When InAl7N8 (Cm) is calculated with r2SCAN, the bulk modulus is 199 GPa.
We ran r²SCAN+rVV10 on Sc2CO (R-3m) and found that its bulk modulus is 176 GPa.
We ran r2SCAN on AlZr4Se8 (F-43m) and found that its bulk modulus is 61 GPa.
When Gd6NiTe2 (P-62m) is calculated with r2SCAN, the bulk modulus is 57 GPa.
When Sc3CoGa5 (Amm2) is calculated with r2SCAN, the bulk modulus is 97 GPa.
We ran r²SCAN+rVV10 on Bi2Ge2S5 (P-3m1) and found that its bulk modulus is 42 GPa.
When YScO3 (Pnma) is calculated with r²SCAN+rVV10, the bulk modulus is 183 GPa.
When Sc5SbSe4 (Immm) is calculated with PBEsol, the bulk modulus is 86 GPa.
We ran r²SCAN+rVV10 on ZrCu2Zn3 (P6/mmm) and found that its bulk modulus is 137 GPa.
When Zr3Al4C6 (R-3m) is calculated with r2SCAN, the bulk modulus is 199 GPa.
When K2GeP2 (Ibam) is calculated with r²SCAN+rVV10, the bulk modulus is 28 GPa.
When LaSc2S4 (Cmcm) is calculated with r2SCAN, the bulk modulus is 84 GPa.
We ran r2SCAN on Pr3Pt8Ga3 (Immm) and found that its bulk modulus is 138 GPa.
When ScW2 (Fd-3m) is calculated with r2SCAN, the bulk modulus is 190 GPa.
We ran r²SCAN+rVV10 on HfCr2 (Fd-3m) and found that its bulk modulus is 206 GPa.
We ran r2SCAN on MgZrN2 (I41/amd) and found that its bulk modulus is 198 GPa.
When Zr4GeN2 (Cmcm) is calculated with r2SCAN, the bulk modulus is 182 GPa.
We ran r2SCAN on Ca4Au5Ge3 (P-6m2) and found that its bulk modulus is 68 GPa.
We ran PBEsol on L12 Ni3Ge (Pm-3m) and found that its bulk modulus is 219 GPa.
We ran r²SCAN+rVV10 on GaGeSe (R-3m) and found that its bulk modulus is 39 GPa.
When Tl2ZnSnTe4 (I-42m) is calculated with r²SCAN+rVV10, the bulk modulus is 28 GPa.
We ran r²SCAN+rVV10 on Mg4TeSe2S (P-4m2) and found that its bulk modulus is 49 GPa.
We ran r2SCAN on ScTe5 (P21/c) and found that its bulk modulus is 10 GPa.
When GaAlSb2 (P-4m2) is calculated with r2SCAN, the bulk modulus is 55 GPa.
We ran r2SCAN on HfZrTi2Sb2 (I4mm) and found that its bulk modulus is 120 GPa.
When Li4V7O12 (P-1) is calculated with r²SCAN+U, the bulk modulus is 128 GPa.
When KZn4SbO7 (P63mc) is calculated with r2SCAN, the bulk modulus is 148 GPa.
When NaBiO3 (Pnma) is calculated with r2SCAN, the bulk modulus is 104 GPa.
We ran r²SCAN+rVV10 on Cd2ZnSe3 (Imm2) and found that its bulk modulus is 58 GPa.
When PdAg2S (Cmcm) is calculated with r2SCAN, the bulk modulus is 84 GPa.
We ran r2SCAN on Mg6MnS8 (Fm-3m) and found that its bulk modulus is 71 GPa.
When Cu3Ag2 (P4/nmm) is calculated with r2SCAN, the bulk modulus is 128 GPa.